DFT results

HSE06 run on baddeleyite (ZrO2), Si_Zr-F_i pair (remark: some electrons of Si_Zr–F_i(-3) may be the host's own; Si_Zr–F_i can rearrange into a lower defect; some electrons of Si_Zr(-2) may be the host's own; F_i can rearrange into a lower defect) finished: E_bind for Si_Zr^2- + F_i^- ⇌ (Si_Zr–F_i)^3- (positive if bound) = 0.10 eV
HSE06 run on monoclinic HfO2, Ba_Hf-Ta_Hf pair (remark: the host may rearrange around Ba_Hf(0)) finished: E_bind for neutral defects (positive if bound) = 3.40 eV
HSE06 run on α-quartz SiO2, Al_Si-Hf_Si pair (remark: the host may rearrange around Al_Si–Hf_Si(+1)) finished: E_bind for Al_Si^+ + Hf_Si^0 ⇌ (Al_Si–Hf_Si)^+ (positive if bound) = 0.03 eV
r2SCAN run on α-Al2O3 (R-3c, No. 167), Si_Al-O_i pair finished: E_bind for Si_Al^+ + O_i^+ ⇌ (Si_Al–O_i)^2+ (positive if bound) = -0.16 eV, E_bind for Si_Al^+ + O_i^0 ⇌ (Si_Al–O_i)^+ (positive if bound) = 0.25 eV, E_bind for Si_Al^+ + O_i^2- ⇌ (Si_Al–O_i)^- (positive if bound) = 0.99 eV, E_bind for Si_Al^- + O_i^2- ⇌ (Si_Al–O_i)^3- (positive if bound) = 0.35 eV